Calculated properties

Within LDA (VWN), NbTi2N3 in I4/mmm, tetragonal is found to have a density of states within about 0.2 eV of the Fermi level of 0.421 states/eV per atom.